DFT results

Q: What does DFT-PBEsol give for HoMn6Ge6 in P6/mmm?
A: The largest spin polarisation along any direction of a current that phonons alone scatter is 0.00 %, the size of the mean spin polarisation of a current that phonons alone scatter is 0.00 % and the phonon-limited resistivity at 300 K along the best direction is 63.34 μΩ cm.